First-principles data

V2W in I4/mmm, tetragonal by PET-OMat-S (machine-learned potential) => enthalpy of formation 0.0 eV per atom
Cu2CdSiS2Se2 in C2, monoclinic by HLE17 => harmonic mean of the directional hole effective masses 0.603 m0
LaSc3 in P-6m2, hexagonal by DFT (PBEsol) => stiffness matrix element C13 28.10 GPa, stiffness matrix element C33 83.32 GPa, stiffness matrix element C44 21.31 GPa, intraband plasma frequency ωp (isotropic average) 3.002 eV, bare in-plane plasma frequency ωp,ab 3.066 eV, c-axis Drude plasma frequency 2.869 eV
YMgLa2 in Fm-3m, cubic by r2SCAN+SOC => atomic volume 33 Å^3/atom